Simulation summary

CaCu2P2 (I4/mmm), neutral Cu vacancy, 25-atom cell, from the pure elements | MACE-MPA-0 (machine-learned potential) | energy of formation 0.2 eV
Rh2EuGe2 (100) surface (I4/mmm), 8.2 Å thick film | DFT-PBEsol | mean nearest-neighbor separation 2.552 Å | geometric slab thickness excluding atomic radii 6.417 Å | shortest interatomic distance d_min 2.395 Å
double perovskite ReLa2LiO6 (010) surface, 5.7 Å thick film | DFT (r2SCAN) | VBM depth below vacuum 4.9 eV
In2Zr8C3N3 (P-3m1), Pb_Zr center (next to 6 C), site fraction 1/24 | MACE-MPA-0 (machine-learned potential) | substitution energy E_sub 5.8 eV